TiMoTe4 [C2/m], sheet, 1 layer by rev-vdW-DF2 => N(E) within ~0.2 eV of E$_F$ 0.687 states/eV per atom
TiWAl$_6$ [C2/m], In substitutional on Al (next to 8 Al, 2 Ti and 2 W), 1 of 18 replaced by DFT-r2SCAN => unit-cell parameter a 9.260 Å, cell parameter along the b axis 3.806 Å, unit-cell parameter c 7.683 Å, mean distance between the dopant and its 12 nearest neighbours 2.844 Å, change in average atomic volume 2.069 %